Simulation summary

Compound & Symmetry & Case & Method & Remark & Result \\
\hline
CrTiWN3 & P3m1 & Ni substituting for Cr, 1 in 4 & HSE06 & doubtful: the result may owe much to the strain of another method's geometry & total spin magnetic moment of the cell 8.157 Bohr magnetons; maximum local spin moment 2.652 Bohr magnetons \\
NbCl3I & C2/m & Te substituting for Cl (2-fold site), 1 in 18 & WC & - & total spin magnetic moment of the cell 1 Bohr magnetons; maximum local spin moment 0.414 Bohr magnetons \\
BaFe2P2O8 & R-3 & antimony substituting for phosphorus, sublattice concentration 1/8 & vdW-DF-cx & - & total spin magnetic moment of the cell 32 Bohr magnetons; maximum local spin moment 3.580 Bohr magnetons \\
KAgSiF6 & P312 & magnesium substituting for silver, sublattice concentration 1/6 & mTASK & - & total spin magnetic moment of the cell 1 Bohr magnetons \\
Sn2O3 & - & Sb substituting for Sn (6-fold site) in a sheet, 1 in 12 & r2SCAN+D3(BJ)-ATM & - & total spin magnetic moment of the cell 1 Bohr magnetons; maximum local spin moment 0.178 Bohr magnetons \\
Cu2MnZrS4 & Fmm2 & Mg substituting for Cu, 1 in 8 & r2SCAN & - & total spin magnetic moment of the cell 1.001 Bohr magnetons; maximum local spin moment 4.191 Bohr magnetons \\
perovskite YTiO3 & - & nitrogen substituting for oxygen (4-fold site), sublattice concentration 1/24 & r2SCAN & - & total spin magnetic moment of the cell 7 Bohr magnetons; maximum local spin moment 0.699 Bohr magnetons \\
Fe5Al8 & I-43m & antimony substituting for aluminum (12-fold site), sublattice concentration 1/16 & HSE12 & doubtful & total spin magnetic moment of the cell 22.15 Bohr magnetons \\
delafossite CuGaO2 & R-3m & P substituting for Cu, 14.3% P & PBEsol+SOC & doubtful: the moment doesn't fit the electron count, so bands are partly filled on this k-mesh & total spin magnetic moment of the cell 0.801 Bohr magnetons; maximum local spin moment 0.147 Bohr magnetons; largest single-atom μ_orb (magnitude) 0.003 Bohr magnetons \\
Mg3Cd2HgS6 & Cm & neutral missing magnesium atom (site 2 of 3), 36-atom simulation cell & r2SCAN+rVV10 & - & total spin magnetic moment of the cell 2 Bohr magnetons; maximum local spin moment 0.278 Bohr magnetons \\
NiSe2O5 & C2/c & Ga substituting for Ni, 1 in 4 & PBEsol & doubtful: the moment doesn't fit the electron count, so bands are partly filled on this k-mesh & total spin magnetic moment of the cell 1.598 Bohr magnetons; maximum local spin moment 1.394 Bohr magnetons \\
Co7Cu & Fm-3m & neutral Cu vacancy, 32-atom cell & r2SCAN+rVV10 & doubtful & total spin magnetic moment of the cell 52.1 Bohr magnetons \\
Cs3FeBr5 & I4/mcm & gallium substituting for iron, sublattice concentration 1/4 & r2SCAN & doubtful: the run may have ended in a false, metastable or unconverged electronic or spin state & total spin magnetic moment of the cell 11 Bohr magnetons; maximum local spin moment 3.354 Bohr magnetons \\
TeSO4 & Cc & neutral lithium interstitial, 24-atom simulation cell & PBEsol & - & total spin magnetic moment of the cell 1 Bohr magnetons \\
wurtzite MgSe & P63mc & hafnium substituting for magnesium, sublattice concentration 1/24 & r2SCAN+rVV10 & - & total spin magnetic moment of the cell 2 Bohr magnetons; maximum local spin moment 1.009 Bohr magnetons \\
tetragonal LaVO4 & - & platinum substituting for vanadium, x_Pt = 25% & TM & - & total spin magnetic moment of the cell 1 Bohr magnetons; maximum local spin moment 0.425 Bohr magnetons \\